First-principles data

| compound | symmetry | case | functional | remark | result |
|---|---|---|---|---|---|
| Mo$_4$S$_3$Te$_5$ | Cm | ε_[100] = -2.25%, uniaxial | r2SCAN+rVV10 | - | volume per atom 22.3 A^3/atom |
| magnesium cadmium zinc oxide (Mg$_2$CdZnO$_4$) | Pm | biaxially strained by +0.8% in the (001) plane | revPBE+D3(BJ) | - | CBM effective mass 0.26 mₑ |
| Fe$_7$P$_6$As | Cmc2$_1$ | - | DFT (PBE) | - | magnetic moment 0.00 μB/atom |
| Zr-Ta compound ZrTa$_2$ | I4/mmm | [001] axis strained by +3%, remaining dimensions unchanged | PET-MAD-S 1.6 (machine-learned potential) | without LO-TO splitting | highest Γ-point phonon frequency 140 1/cm |